Calculated properties

PBEsol gives cubic CsPbBr3 in Pm-3m (+1.8% shear strain between [110] and [001]) (remark: without LO-TO splitting) a top zone-centre optical mode of 103 cm^-1.